{"formula": "tetragonal NbSbTc", "sg": "I4/mmm", "xc": "r2SCAN", "E_form [eV atom⁻¹]": -0.10}
{"formula": "Y5S7", "sg": "C2/m", "xc": "r2SCAN", "E_form [eV atom⁻¹]": -2.40}
{"formula": "cubic HPd3Yb", "sg": "Pm-3m", "xc": "r2SCAN", "E_form [eV atom⁻¹]": -0.65}
{"formula": "tetragonal Ru2Si2Y", "sg": "I4/mmm", "xc": "r2SCAN+rVV10", "E_form [eV atom⁻¹]": -0.97}
{"formula": "α-P2Zn", "xc": "r2SCAN", "E_form [eV atom⁻¹]": -0.33, "expt.": "formation enthalpy -0.3513 eV/atom (tetragonal, 298 K)"}
{"formula": "tetragonal Fe3HV3", "sg": "P4/mmm", "xc": "r2SCAN", "E_form [eV atom⁻¹]": -0.11}
{"formula": "orthorhombic AgLiMgTe2", "sg": "Pmc21", "xc": "r2SCAN+rVV10", "E_form [eV atom⁻¹]": -0.72}
{"formula": "triclinic Ca2F10Hg3Zn2", "sg": "P-1", "xc": "r2SCAN", "E_form [eV atom⁻¹]": -2.66}